Simulation summary

formula; symmetry; case; method; result; experiment
orthorhombic HgCdSTe; #25; +1.6% (001) biaxial strain; PBEsol0; computed smallest direct gap 1.100 eV; -
CaMg2PAs; P3m1; -; HSE; "computed smallest direct gap 2.807 eV; hole mass (harmonic mean over directions) 0.323 m_e; shear modulus (Hill average) 42.08 GPa; Young's modulus (Hill average) 101.6 GPa; elastic constant C11 118.1 GPa; elastic constant C12 38.08 GPa"; -
Cu2O; Pn-3m; +3% shear strain between [110] and [001]; HSE; "computed smallest direct gap 1.929 eV; energy relative to the unstrained cell 0.480 meV/atom; shear stress 0.387 GPa"; unstrained Cu2O (Pn-3m): band gap 2.16 eV
YHBrI; P63mc; +1% uniaxial strain along [0001]; HSE06+D3; "computed smallest direct gap 4.282 eV; energy relative to the unstrained cell 0.055 meV/atom; uniaxial stress, positive in tension 0.151 GPa"; -
cubic strontium metasilicate (SrSiO3); #221; -; revTPSS; computed smallest direct gap 3.700 eV; -
fergusonite LuNbO4; C2/c; -; PBEsol0+SOC; computed smallest direct gap 6.157 eV; -
tetragonal ZnLiCsO2; #119; -; HSE; computed smallest direct gap 4.189 eV; -
trigonal Mo2WSe2Te4; #156; -2% (0001) biaxial strain; optB88-vdW; computed smallest direct gap 0.623 eV; -
KCl3; R-3m; -; DFT-LDA; computed smallest direct gap 2.865 eV; -
Cs2TlCl3; Immm; -; HSE; "computed smallest direct gap 5.127 eV; shear modulus (Hill average) 6.52 GPa; Young's modulus (Hill average) 16.99 GPa; Poisson's ratio (Hill average) 0.303; longitudinal speed of sound in a polycrystal 2.418 km/s; transverse speed of sound in a polycrystal 1.285 km/s"; -
Mg2Zn3S5; I4/mmm; -; r2SCAN+D3(BJ)-ATM; computed smallest direct gap 1.731 eV; -
rhombohedral carbon dioxide (CO2); #166; external pressure of 3 GPa; HSE06+D3; computed smallest direct gap 9.577 eV; -